First-principles data

| compound | space group | system | functional | remark | result |
|---|---|---|---|---|---|
| TaNbN2 | P-3m1 | - | DFT-LDA | - | DOS near E_F (about ±0.4 eV) 0.275 states/eV per atom |
| Zr4Hf3N7 | C2/m | neutral hydrogen interstitial defect (H_{i}), 42-site supercell | r2SCAN meta-GGA | - | DOS near E_F (about ±0.4 eV) 0.303 states/eV per atom |
| Ru2O5 | C2/m | - | DFT (PBEsol) | - | DOS near E_F (about ±0.4 eV) 0.478 states/eV per atom |
| CoSn2 (cobalt distannide) | I4/mcm | iron atom occupying a cobalt lattice site (Fe_{Co}), 1 of 8 replaced | DFT-LDA | - | DOS near E_F (about ±0.4 eV) 0.671 states/eV per atom |
| Al2Ta2Ti3C3 | R3m | mercury atom occupying an aluminum lattice site (Hg_{Al}) (next to 6 Al, 3 Ta and 3 Ti), 1 of 8 replaced | r2SCAN+SOC | - | DOS near E_F (about ±0.4 eV) 0.337 states/eV per atom |
| Al2Mn2LaC | P4/mmm | neutral aluminum-on-manganese antisite defect (Al_{Mn}), 24-site supercell | DFT (PBEsol) | - | DOS near E_F (about ±0.4 eV) 0.618 states/eV per atom; spin polarisation in the vicinity of the Fermi level -11.56 %; total magnetic moment per cell 3.295 μ_B; highest spin magnetic moment among all atomic sites 0.999 μ_B |
| Pd6MnHf | P6_3/mmc | cobalt atom occupying a manganese lattice site (Co_{Mn}), 1 of 4 replaced | DFT (PBEsol) | - | DOS near E_F (about ±0.4 eV) 0.755 states/eV per atom; spin polarisation in the vicinity of the Fermi level -1.72 %; total magnetic moment per cell 14.53 μ_B; highest spin magnetic moment among all atomic sites 3.906 μ_B |
| Zn3Pt | Pm-3m | - | vdW-DF2 | - | DOS near E_F (about ±0.4 eV) 0.339 states/eV per atom |
| Co8Ge5Si3 | R3 | - | r2SCAN+rVV10 | - | DOS near E_F (about ±0.4 eV) 0.510 states/eV per atom |
| ZrHf3N | Pm-3m | neutral zirconium vacancy defect (Vac_{Zr}), 35-site supercell | DFT (PBEsol) | - | DOS near E_F (about ±0.4 eV) 0.805 states/eV per atom |
| NbVMo6 | P4/mmm | Ta substituting for Nb, 1 in 4 | DFT (PBEsol) | - | DOS near E_F (about ±0.4 eV) 0.546 states/eV per atom |
| Ga5Pd | I4/mcm | neutral gallium-on-palladium antisite defect (Ga_{Pd}), 24-site supercell | BEEF-vdW | doubtful | DOS near E_F (about ±0.4 eV) 0.291 states/eV per atom |